DFT results

r2SCAN run on ZrGa2 (I41/amd) finished: Drude plasma frequency = 3.93 eV, rms band velocity at the Fermi level = 5.50 ×10⁵ m/s, ρ_0λ product = 18.7 ×10⁻¹⁶ Ω m², minimum plasma frequency = 3.44 eV, max. plasma freq. = 4.15 eV, ρ_0λ along the best axis = 16.3 ×10⁻¹⁶ Ω m²
r2SCAN run on YZr2Ni (P4mm) finished: Drude plasma frequency = 3.51 eV, rms band velocity at the Fermi level = 3.84 ×10⁵ m/s, ρ_0λ product = 15.7 ×10⁻¹⁶ Ω m², minimum plasma frequency = 2.88 eV, max. plasma freq. = 3.79 eV, ρ_0λ along the best axis = 13.2 ×10⁻¹⁶ Ω m²
r2SCAN run on YCoSn (C2/m) finished: Drude plasma frequency = 2.64 eV, rms band velocity at the Fermi level = 3.17 ×10⁵ m/s, ρ_0λ product = 25.9 ×10⁻¹⁶ Ω m², minimum plasma frequency = 2.38 eV, max. plasma freq. = 2.79 eV, ρ_0λ along the best axis = 24.6 ×10⁻¹⁶ Ω m²
r2SCAN run on Sc5Pd4Al (P4/mmm) finished: Drude plasma frequency = 4.97 eV, rms band velocity at the Fermi level = 5.20 ×10⁵ m/s, ρ_0λ product = 11.5 ×10⁻¹⁶ Ω m², minimum plasma frequency = 4.10 eV, max. plasma freq. = 5.35 eV, ρ_0λ along the best axis = 10.1 ×10⁻¹⁶ Ω m²
r2SCAN run on Rh5Pt12Ag (C2/m) finished: Drude plasma frequency = 4.72 eV, rms band velocity at the Fermi level = 3.28 ×10⁵ m/s, ρ_0λ product = 8.60 ×10⁻¹⁶ Ω m², minimum plasma frequency = 4.11 eV, max. plasma freq. = 5.06 eV, ρ_0λ along the best axis = 7.63 ×10⁻¹⁶ Ω m²
r2SCAN run on Ni5Ge (Cmme) finished: Drude plasma frequency = 2.55 eV, rms band velocity at the Fermi level = 1.67 ×10⁵ m/s, ρ_0λ product = 14.5 ×10⁻¹⁶ Ω m², minimum plasma frequency = 1.98 eV, max. plasma freq. = 2.97 eV, ρ_0λ along the best axis = 11.2 ×10⁻¹⁶ Ω m²
r2SCAN run on ScZr4TiSi4 (P4/m) finished: Drude plasma frequency = 1.91 eV, rms band velocity at the Fermi level = 2.21 ×10⁵ m/s, ρ_0λ product = 32.5 ×10⁻¹⁶ Ω m², minimum plasma frequency = 1.82 eV, max. plasma freq. = 1.95 eV, ρ_0λ along the best axis = 31.8 ×10⁻¹⁶ Ω m²
r2SCAN run on Y12Co6Ag (Im-3) finished: Drude plasma frequency = 1.54 eV, rms band velocity at the Fermi level = 1.60 ×10⁵ m/s, ρ_0λ product = 38.1 ×10⁻¹⁶ Ω m², transport spin polarization = -4 %